compound  space group  functional  E_form [eV atom⁻¹]
Ta7Ir6  R-3m  r²SCAN  -0.57
Ba2NiPtO6  P-3m1  r²SCAN+U  -1.84
Sb3O2S2  C2/m  r²SCAN+rVV10  -0.76
TiCo4Zn  F-43m  r²SCAN  -0.13
C8H7ClO2  P21/c  r²SCAN+rVV10  -0.30
Ti4PTe5  C2/m  r²SCAN  -0.90
Hg2Te2O7  C2/c  r²SCAN  -0.83
RbHg2F8  C2/m  r²SCAN+rVV10  -1.51
cobalt hydroxyarsenate  Pnnm  r²SCAN+U  -1.39
KIn2CrF6  Pnnm  r²SCAN+U  -2.59
Co4Al  I4/m  r²SCAN  -0.12
La2MnAuC  P4/mmm  r²SCAN  -0.47
Zn3Mn2Ta6O20  P1  r²SCAN+U  -2.75
Mn2WGa  Fm-3m  r²SCAN  0.01
C9H11N3O2  P-1  r²SCAN+rVV10  -0.24
MoCr3  Fm-3m  r²SCAN  0.09